[a collision-limit estimate on ωB97M(2)//PBE0-D3(BJ)] gas-phase reaction In(NH2)(NMe2)2 → In(NMe2)2 + NH2 (remark: not checked against measurements): upper-limit estimate of log10(k_∞ / s⁻¹) at T = 200 °C = -15.6, upper-limit estimate of log10(k_∞ / s⁻¹) at T = 300 °C = -9.8, upper-limit estimate of log10(k_∞ / s⁻¹) at T = 400 °C = -5.8